Computed values

Task: estimate the HSE06 on r²SCAN geometries result for an O atom (bonded to 1 In and 2 Ga; 3.56 Å from the defect) at interstitial H (charge +1; as a hydroxyl; nearest metals Zn at 2.6 Å, Zn at 2.6 Å, Zn at 2.7 Å, In at 2.9 Å and Ga at 3.1 Å) in amorphous InGaZnO4 generated with a cooling rate of 270 K/ps (remark: such values missed their lab check; a learned potential made the glass).
Answer: ¹⁷O quadrupolar coupling constant C_Q 5.63 MHz